| compound | space group | case | theory | calculated E_gap [eV] | measured |
|---|---|---|---|---|---|
| Zr6PtPd | I4/mmm | (100) surface, 11.7 Å film | LDA | 0.00 | - |
| La5SnTe4 | I4/m | - | HSE03 | 0.00 | - |
| Fe7GaAl4 | P-3m1 | - | HSE06 | 0.00 | - |
| ZrYGe(001) surface | I4/mmm | 7.9 Å thick film | HSE12s | 0.00 | - |
| Pd₂Te(001) surface | I4/mmm | 4.1 Å thick film | GGA-PBEsol | 0.00 | - |
| Ca2MgPd2 | Immm | (100) surface, 10.8 Å film | HSE06 | 0.00 | - |
| InPd₂Mg | P4/mmm | - | HSE12s | 0.00 | - |
| MgK₂GeSe₄ | I4̄2m | - | WC | 2.06 | - |
| NiPd₂(100) surface | I4/mmm | 4.1 Å thick film | HSEsol | 0.00 | - |
| ZrTaNi4 | F-43m | - | r²SCAN | 0.00 | - |
| Cu₂Au₈Mn(001) surface | C2/m | 12.1 Å thick film | GGA-PBEsol | 0.00 | - |
| Al₃Ga₂Zr(001) surface | C2/c | 15.6 Å thick film | HSE06 | 0.00 | - |
| Ag₆CaSr₂ | - | (101̄0) surface slab, ~7 Å thick ({11-20} of the parent hexagonal lattice) | HSEsol | 0.00 | - |
| Pd₂PtTe₃Se₃ | P3m1 | - | GGA-PBEsol | 0.00 | - |
| Sn₄Pd₂La₃(010) surface | C2/m | 4.7 Å thick film | vdW-DF-cx | 0.00 | - |
| Cd₅S₃Te₂(100) surface | Imm2 | 6.5 Å thick film | HISS | 2.86 | CdS0.6Te0.4 (alloy): optical gap 1.54 eV (film, direct allowed transition, Tauc plot) |